Calculated properties

According to v2-sregTM, LaCuS3 (space group R-3c) has an electronic density of states near the Fermi level (within about 0.4 eV) of 0.406 states/eV per atom. At the r²SCAN level, U2Co3Si (space group P63/mmc) shows an electronic density of states near the Fermi level (within about 0.4 eV) of 0.954 states/eV per atom, a spin polarisation of the electronic states near the Fermi level of 23.24 % and a largest local magnetic moment (spin contribution) of 0.923 Bohr magnetons. At the r²SCAN level, Ta4CoCu3Al4 (space group Amm2) (at 20 GPa) shows an electronic density of states near the Fermi level (within about 0.4 eV) of 0.635 states/eV per atom. According to r2SCAN+rVV10, orthorhombic Ba$_{2}$Hf$_{13}$O$_{22}$ (space group Cmce) has an electronic density of states near the Fermi level (within about 0.4 eV) of 0.270 states/eV per atom.